Formula	Symmetry	Case	Functional	Remark	Density of states within about 0.4 eV of the Fermi level [states/eV per atom]
WRh$_{3}$	P6$_{3}$/mmc	-	M06-SX	-	0.439
Pd$_{3}$Au$_{2}$SnAs$_{2}$	Cm	-	LDA	-	0.402
Pt$_{2}$S$_{2}$SeTe	Cm	neutral $\mathrm{S_{Pt}}$ (next to 3 S, 1 Se and 2 Te), 36-atom cell	r2SCAN	-	0.195
TaNbC$_{2}$	P$\bar{3}$m1	-	rev-vdW-DF2	doubtful	0.396